First-principles data

CaCu2Zn9 (I4_1/amd); RPBE (remark: +0.72 eV on another face); DFT-RPBE adsorption energy of atomic hydrogen minus that of CO: 0.31 eV
MgNiIn4 (Cmcm), slab: large; RPBE (remark: +1.23 eV on another face); DFT-RPBE adsorption energy of atomic hydrogen minus that of CO: 0.85 eV
B2 YMg (Pm-3m); RPBE (remark: +1.19 eV on another face); DFT-RPBE adsorption energy of atomic hydrogen minus that of CO: 2.49 eV
BaAuSb (P6_3/mmc); RPBE (remark: +0.09 eV on another face); DFT-RPBE adsorption energy of atomic hydrogen minus that of CO: 0.36 eV